According to PET-MAD-S 1.6+D3(BJ) (machine-learned potential), LiCaP [P-62m, hexagonal] has a ΔH<sub>f</sub> of -1.23 eV per atom.
According to PBE+D3(BJ), GaBAsSb (11-20) [R3m, rhombohedral] (3.8 Å thick film) (remark: doubtful: it includes the strain energy of another functional's geometry) has a surface energy of 0.80 J/m2.
At the DFT (r2SCAN) level, a substitutional Al impurity at the Sn site in SnGe<sub>6</sub>Si [P3m1, trigonal] (sublattice concentration 1/4) shows a ΔE<sub>sub</sub> of -0.33 eV.
According to DFT-PBE, TiSnSe4O12 [P-1] (remark: doubtful: it includes the strain energy of another functional's geometry) has a ΔH<sub>f</sub> of -1.25 eV per atom.
According to DFT-PBEsol, In2PAs [P3m1] has a ΔH<sub>f</sub> of -0.20 eV per atom.
According to DFT-PBEsol, a substitutional O impurity at the N site in γ-germanium nitride (sublattice concentration 1/16) has a calculated largest energy gap near the Fermi level of 1.650 eV and a calculated energy separation between the highest filled and lowest empty states of 0.000 eV.
At the DFT (LDA) level, a substitutional B impurity at the C site in cubic dititanium carbide (25% B-doped) shows a density of states within about 0.4 eV of the Fermi energy of 0.583 states/eV per atom.
At the DFT-PBE level, pyrite iron disulfide (001) (5.3 Å thick film) (remark: doubtful) shows an ionisation energy of 4.51 eV.
According to RPBE, neutral W on the Ti site in TiWAl<sub>6</sub> [P4/mmm, tetragonal] (supercell size: 32 atoms, reference: pure elements) (remark: doubtful: it includes the strain energy of another functional's geometry) has a defect formation energy of 1.10 eV.
According to HSEsol, a two-dimensional crystal of CrNbSeS<sub>3</sub> has a magnetization M of 0.48 μB per atom.
At the DFT-PBE level, ε-dititanium nitride (001) (6.0 Å thick film) shows a density of states within about 0.2 eV of the Fermi energy of 1.010 states/eV per atom.
According to PBE+D3(BJ), a two-dimensional crystal of BiSbI<sub>6</sub> [R3, rhombohedral] (thickness of 3 layers) has an ionisation energy of 6.10 eV.
According to DFT-PBE, a thin (10-11)-oriented layer of sodium niobate (around 9 angstroms thick, outermost oxygen swapped out for sulfur) has an E<sub>vac</sub> − E<sub>CBM</sub> of 3.55 eV.
At the revPBE level, SiGe [Pmma, orthorhombic] shows a calculated E<sub>gap</sub> of 0.32 eV. In the lab, Si0.5Ge0.5 (alloy, amorphous) shows an optical gap of 1.43 eV (film, hydrogenated a-Si,Ge:H, about 50 at.% Ge, magnetron sputtered, Tauc plot).
According to DFT-PBEsol, a substitutional Zn impurity at the Fe site (site 3 of 4) in Fe<sub>7</sub>Co<sub>4</sub>Ni<sub>3</sub> [P4/mmm, tetragonal] (7.14% Zn-doped) has a density of states within about 0.4 eV of the Fermi energy of 0.984 states/eV per atom, a spin polarisation near the Fermi level of -65.91 %, a total magnetization of the cell of 52.52 μB and a maximum local spin moment of 2.748 μB.
At the DFT-PBEsol level, NiCu<sub>2</sub> (010) [Immm, orthorhombic] (8.8 Å thick film) (remark: doubtful) shows a density of states within about 0.2 eV of the Fermi energy of 0.767 states/eV per atom.